When neutral V(P) in hexagonal Sr3Ca3As4P2 (P-62m) (36-atom host supercell, chemical potentials taken from the elemental phases) is calculated with BLYP (remark: doubtful: it includes the strain energy of another functional's geometry), the formation energy is 2.1 eV. We ran HSE12s on tetragonal Y3ScIr4 (P4/mmm) and found that its density of states within about 0.4 eV of the Fermi level is 0.263 states/eV per atom.